Calculated properties

Within PBE, CoMn3Y (space group R-3m) is found to have a net magnetic moment μ of 0.67 μ_B/atom.